With r²SCAN, we obtain for orthorhombic Zn$_2$SnO$_4$(0 1 0) surface [Pnma] a γ$_{surf}$ of 0.6 J m-2.

Calculations on the (10-10) surface of In2Ga4O9 [P-3c1] with GGA-PBEsol yield a γ$_{surf}$ of 1.2 J m-2.

With r²SCAN+rVV10, we obtain for chalcopyrite MgGeSb$_2$(1 0 3) surface a γ$_{surf}$ of 0.7 J m-2.

With r²SCAN, we obtain for tetragonal BaMg$_8$Hg$_{15}$Cd$_8$S$_{32}$(1 1 4) surface [I$\bar{4}$] a γ$_{surf}$ of 0.3 J m-2.

With r²SCAN+rVV10, we obtain for monoclinic RhGa$_{15}$Ge$_4$Sb$_8$Te$_4$(1 1 0) surface [Cm] a γ$_{surf}$ of 0.7 J m-2.

With r²SCAN, we obtain for tetragonal FeAl(1 0 1) surface [P4/mmm] a γ$_{surf}$ of 1.6 J m-2.

Calculations on hexagonal U$_2$Al(11$\bar{2}$0) surface [P6/mmm] with r²SCAN yield a γ$_{surf}$ of 1.3 J m-2.

With r²SCAN, we obtain for trigonal CrNi$_3$Sb$_4$(10$\bar{1}$0) surface [P$\bar{3}$m1] a γ$_{surf}$ of 0.9 J m-2.

Calculations on the (001) surface of PrSi [Pnma] with r²SCAN yield a γ$_{surf}$ of 1.1 J m-2.

With r²SCAN, we obtain for cubic Zr$_6$Cu$_7$Zn$_{16}$(1 1 1) surface [Fm$\bar{3}$m] a γ$_{surf}$ of 1.7 J m-2.

With r²SCAN+rVV10, we obtain for orthorhombic CdGaSbTe(0 1 0) surface [Pmn2$_1$] a γ$_{surf}$ of 0.4 J m-2.

Calculations on the (102) surface of HfNiSi2 [P4/nmm] (no spin) with r²SCAN yield a γ$_{surf}$ of 1.8 J m-2.